According to r2SCAN+rVV10, O2 on alpha-Al2O3(0001) bearing 5.1 singly coordinated OH and 5.1 bridging OH per nm² (coverage 0.73 per nm², intact) has a shortest hydrogen bond (O-H···O, from the surface's H to the acceptor) of 2.27 Å and a largest change in O-O bond length on adsorption of -0.001 Å.

According to r2SCAN+rVV10, NH2 on GaN(10-10) with every top Ga capped by one OH and every top N capped by one H (coverage 1.01 per nm², intact) has a shortest hydrogen bond (N-H···O, from the adsorbate's H to the acceptor) of 2.09 Å and a largest change in N-H bond length on adsorption of 0.005 Å.